Computed values

DFT-r2SCAN gives Hf3Pd3BiSb2 (P-62m) (remark: doubtful: the cell and its end members may not have kept one structure) an energy of mixing ΔE_mix (reference states: HfPdSb and HfPdBi, both in space group P-62m) of -18.17 meV/atom.